anatase TiO2, interstitial platinum atom
functional: HSE06
zero-phonon transition energy for electron capture by the q = +5 defect: 3.42 eV
Franck–Condon relaxation energy on electron trapping by the +5 charge state: 0.83 eV
average vibrational quantum for electron capture by a centre of charge +5: 79 meV
lower bound on the HR factor for electron capture at charge +5: 10.5
classical electron capture barrier for charge state +5: 2.02 eV
vertical emission energy for radiative electron capture by the +5 state: 2.59 eV

Hf3GeO8 (#121), terbium atom occupying a hafnium lattice site, on the 2a site, fractional coordinates 0, 0, 0
functional: r²SCAN with HSE06 band edges
remark: further charges may be stable
number of unpaired electrons outside 4f shells in charge state 0: 1
number of unpaired electrons outside 4f shells in charge state -1: 0.00

AlPtCa (#62), neutral aluminum-site vacancy, at the Al-rich extreme
functional: r²SCAN
formation energy: 1.78 eV

ZrInCuSe3 (#63), tin atom occupying an indium lattice site, in the growth limit that most favours this defect
functional: r²SCAN with HSE06 band edges
formation energy (EF = Eg/2): 0.31 eV